Task: estimate the r2SCAN+SOC result for a neutral In vacancy defect (Vac_In) (site 4 of 4) in In4N3P (P3m1, trigonal) (32-atom cell).
Answer: density of states within about 0.4 eV of the Fermi level 0.251 states/eV per atom

Q: What does r2SCAN+rVV10 give for a neutral C interstitial in VCr3 (Cmcm) (32-atom cell)?
A: The density of states within about 0.4 eV of the Fermi level is 0.584 states/eV per atom.

Task: estimate the DFT-r2SCAN result for a neutral Ta vacancy defect (Vac_Ta) (site 1 of 4) in Ta5MoN6 (P-6, hexagonal) (36-atom cell).
Answer: density of states within about 0.4 eV of the Fermi level 0.186 states/eV per atom

Task: estimate the DFT-r2SCAN result for Ag4CuNiAl2Te8 (C2).
Answer: density of states within about 0.4 eV of the Fermi level 0.577 states/eV per atom